Simulation summary

## TaTiNb2O8 (tantalum titanium niobium oxide) in Pmmm, No. 47
r2SCAN results
ΔHf: -3.0 eV per atom

## La4Sc3InO12 (lanthanum scandium indium oxide) in P-1, No. 2
PBE results
remark: doubtful
hole effective mass (harmonic mean over directions): 1.504 m_0

## Ge2SiN4 in Pm, No. 6, C_N center (site 3 of 8), 1/16 substitution
PBE+D3(BJ) results
calculated widest band gap in the vicinity of the Fermi level: 2.008 eV
calculated ε(lowest unoccupied) − ε(highest occupied): 0.665 eV

## In2Al3As4Sb in Cm, No. 8
r2SCAN results
ΔHf: -0.5 eV per atom

## Cd2ZnTe3 in P3m1, (11-20) surface, 9.2 Å film
HSE06@PBE results
CBM depth below vacuum: 3.6 eV

## PdAu intermetallic in P4/nmm, No. 129, (110) facet, 4.0 Å slab
EAM (force field) results
surface formation energy: 1.3 J/m2

## WMoO6 in P4/n, Ta substituting for Mo, 1 in 4
PBE results
calculated ε(lowest unoccupied) − ε(highest occupied): 0.000 eV

## ordered NiGe0.5Si0.5(100) in Pmn2_1, No. 31, 10.2 Å slab
revPBE results
electron work function: 4.6 eV

## MoGeSi in C2/m, (110) surface, 12.0 Å film
r2SCAN results
remark: doubtful: it includes the strain energy of another functional's geometry
surface formation energy: 2.0 J/m2

## CsCNS(100) in Pnma, No. 62, 11.9 Å slab
MACE-MPA-0+D3(BJ) (machine-learned potential) results
surface formation energy: 0.3 J/m2

## MgCdZn2O4 (magnesium cadmium zinc oxide) in P3m1, No. 156, neutral V_Mg center, 32-atom supercell, elemental reference states
PBEsol results
defect formation energy: 8.2 eV

## ordered Si0.5Ge0.5(001) in Pmma, No. 51, film thickness: 22.4 Å, termination: H
SCAN results
remark: doubtful: it includes the strain energy of another functional's geometry
surface formation energy with respect to the bulk and H2 molecules: 0.701 J/m2

## BiSb3Se4Te2, neutral V_Sb center (site 3 of 3) in a sheet, 20-atom supercell, elemental reference states
MACE-MPA-0 (machine-learned potential) results
defect formation energy: 1.6 eV

## WRh3 intermetallic in P6_3/mmc, No. 194
PBEsol results
density of states N(E) averaged over approximately EF ± 0.2 eV: 0.742 states/eV per atom

## ordered Ge0.5Si0.5O2(110) in C222_1, No. 20, 5.1 Å slab
HSE06@PBE results
calculated band-gap energy: 6.1 eV

## Zn3S2Se in P3m1, No. 156
HSE06 results
calculated band-gap energy: 2.8 eV

## PtSnMoSe6 (platinum tin molybdenum selenide) in R3, No. 146, two-dimensional crystal, number of layers: 1
HSEsol results
remark: doubtful
E_vac − E_VBM: 5.6 eV

## Ge2Sb2Se5, neutral Se vacancy (next to 3 Ge and 3 Sb) in a sheet, 36-atom cell
r2SCAN results
vertical distance between the top and bottom atoms: 13.52 Å
average outward displacement of the defect's nearest neighbors: -0.043 Å
largest displacement magnitude among host-lattice atoms: 0.325 Å

## Sc2LaAlO6 (scandium lanthanum aluminum oxide) in R3, No. 146, Sn_Al center, 1/4 substitution
WC results
net μ_spin per cell: 1 μB
maximum local spin moment: 0.329 μB

## ScSbSTe2 in Cm, No. 8, two-dimensional crystal, number of layers: 1
PBE+D3(BJ) results
remark: doubtful
CBM depth below vacuum: 4.7 eV

## ordered CdSe0.5Te0.5(11-20) in P3m1, No. 156, 6.7 Å slab
SCAN results
remark: doubtful: it includes the strain energy of another functional's geometry
surface formation energy: 0.3 J/m2

## Ti4W2NbMoSi8 in Amm2, No. 38
PET-OMAD-S (machine-learned potential) results
G_VRH: 70.60 GPa
Hill-averaged Young's modulus: 186.2 GPa
maximum zone-centre vibrational frequency of the computational cell: 432.4 cm⁻¹
mixing energy relative to Ti2WMoSi4 and Ti2WNbSi4 in the Pmm2 structure: 0.832 meV per atom
νH: 0.319
longitudinal sound velocity vl (polycrystalline): 6.183 km/s

## PtTe (platinum telluride) in R-3m, No. 166, Sb_Te center, 1/14 substitution
LDA results
remark: doubtful: it includes the strain energy of another functional's geometry
substitutional energy: 0.1 eV

## InGa2As2Sb in P3m1, No. 156, neutral In_As center (next to 3 Ga and 1 In), 24-atom supercell, elemental reference states
LDA results
defect formation energy: 1.6 eV

## YB2C2(101) in P4/mbm, No. 127, 5.8 Å slab
r2SCAN results
density of states N(E) averaged over approximately EF ± 0.2 eV: 0.303 states/eV per atom

## SnSi2Ge3(100) in I-4m2, No. 119, film thickness: 6.1 Å, termination: H
LDA results
E_vac − E_VBM: 4.4 eV

## Ti2Si3C5 in R3m, No. 160, N_C center (site 3 of 5), doped with 6.67% nitrogen
PBEsol results
remark: doubtful: the moment doesn't fit the electron count, so bands are partly filled on this k-mesh
calculated widest band gap in the vicinity of the Fermi level: 0.860 eV
calculated ε(lowest unoccupied) − ε(highest occupied): 0.000 eV

## NiHfO3 (nickel hafnium oxide) in R-3, No. 148
LDA+U results
calculated band-gap energy: 3.2 eV

## epsilon-TaN(10-10) in P-62m, No. 189, 7.5 Å slab
PBEsol results
density of states N(E) averaged over approximately EF ± 0.2 eV: 0.376 states/eV per atom

## Cu4MnCdSn2S8 in Amm2, No. 38
PBE results
net magnetization: 0.3 μ_B/atom

## ordered GeS0.5Te0.5 in Cm, No. 8, Cu_Ge center (site 4 of 4), 1/16 substitution
RPBE results
calculated widest band gap in the vicinity of the Fermi level: 0.371 eV
calculated ε(lowest unoccupied) − ε(highest occupied): 0.000 eV

## MoAsI in P63mc, neutral I-on-As antisite, 24-atom cell
rev-vdW-DF2 results
average outward displacement of the defect's nearest neighbors: 0.199 Å
largest displacement magnitude among host-lattice atoms: 0.246 Å